First-principles data

formula	symmetry	case	functional	remark	result
LiBa2Sr4CuZnSc4O10Te4	C222	-	r2SCAN	-	calculated energy band gap 2.4 eV
Zr3Ni4Sn3	I-4m2	-	r2SCAN	-	modulus of rigidity (G) 67 GPa; modulus of elasticity in tension 174 GPa
Ni6Ta2Mo2O17	R32	-	r2SCAN+U+rVV10	-	ρ 6.20 g/cc; formation energy with respect to competing phases 55 meV/atom
CsLaCu4As4	P4/mmm	-	r2SCAN	-	V/N 21 A^3/atom
W3TeS5	Cmc21	-	HSE06	-	calculated min. direct gap 1.68 eV; calculated E_g^SOC 1.30 eV
Cs2La2Ti3O10	I4/mmm	-	r2SCAN+U	-	formation energy per atom -3.3 eV atom⁻¹
Cd2In2Se5	C2	-	r2SCAN+rVV10	-	B_0 34 GPa
Ca5La6PdGa18O6S36	P1	-	HSE06	-	V/N 22 A^3/atom
Ca5Y4Ge10	Cmmm	-	r2SCAN	-	B_0 63 GPa
Cs5RbPtTe2	Amm2	(100) face	r2SCAN+rVV10	may be polar	γ_surf 0.3 J/m^2
Pt3Ga2Te2	R-3m	-	PBEsol	-	total magnetic moment per atom 0.0 μB per atom
vanadium(II) phosphate	Pmna	-	r2SCAN+U	-	B_0 153 GPa
Sr(HS2)(SH)	P21	-	derived from HSE06, and from the study of self-trapping (r2SCAN+rVV10, with the carrier's self-interaction removed)	-	calculated energy gap minus the level depth of the self-trapped hole polaron 1.22 eV
strontium monogermanide	P212121	-	r2SCAN	-	modulus of rigidity (G) 23 GPa; modulus of elasticity in tension 57 GPa
RbSr3Nb8O16	P21/m	-	r2SCAN	-	B_0 137 GPa
Li2Al2W3TeO16	P1	-	r2SCAN	-	V/N 10 A^3/atom
NaCa3IrO6	R-3c	(11-20) surface, on: anion	r2SCAN	-	energy of adsorption E_ad of H bound to an anion -1.07 eV
Mg6Ti9N16	P2	-	HSE06	-	calculated energy band gap 0.8 eV
CuMnS2	C2/m	(20-1) face	r2SCAN	-	γ_surf 0.4 J/m^2
LaMg2TaO6	Pc	-	r2SCAN	-	V/N 12 A^3/atom
Ca2PdAu	P4/mmm	-	r2SCAN	-	V/N 23 A^3/atom
SrCaBiTaO6	R3	-	r2SCAN	-	ρ 7.04 g/cc; formation energy with respect to competing phases 40 meV/atom; cohesive energy 5.90 eV atom⁻¹
Cs5Ba4Ca10Sn5As4	P4mm	-	r2SCAN+rVV10	-	formation energy per atom -0.9 eV atom⁻¹
Nb2MoGe	P42/mmc	-	r2SCAN	-	total magnetic moment per atom 0.0 μB per atom